Simulation summary

[rev-vdW-DF2] CH3O/Rh(211) with 1.7 EtCp nm⁻² preadsorbed, slab area 1.78 × 10⁻¹⁴ cm² per cell: net QTAIM charge on the adsorbate = -0.45 e, adsorbate-induced work function change = -0.03 eV, ω_max of the adsorbate (harmonic) = 2956 1/cm
[rev-vdW-DF2] atomic H adsorbed on Ru(0001) precovered with 1.9 hfac per nm², 1.59 nm² cell, hfac: hexafluoroacetylacetonate: net QTAIM charge on the adsorbate = -0.23 e, adsorbate-induced work function change = -0.01 eV, ω_max of the adsorbate (harmonic) = 1110 1/cm
[r²SCAN+rVV10] tricarbonyl(1,3-cyclohexadiene)ruthenium adsorbed on Mo(110), with half a layer of O in threefold hollows (2×1), non-dissociative adsorption, θ = 0.89 nm⁻² (remark: a bond of the surface opens): net atoms-in-molecules (Bader) charge on the adsorbate = -1.65 e
[rev-vdW-DF2] HCOOH on Ir(111) with 1.9 hfac nm⁻² preadsorbed, 1.61 nm² cell, hfac: hexafluoroacetylacetonate: net QTAIM charge on the adsorbate = 0.06 e, adsorbate-induced work function change = -0.44 eV, ω_max of the adsorbate (harmonic) = 3025 1/cm